First-principles data

| Formula | System | Theory | Ionization potential [eV] | experimental value |
|---|---|---|---|---|
| baddeleyite-type HfO2 (001) | 5.2 Å film | DFT-PBE | 7.08 | - |
| magnesium oxide MgO | (110) surface plane, 6.0 Å film | r2SCAN+D4 | 4.91 | MgO (Fm-3m): ionisation energy 6.7 eV (MIES) |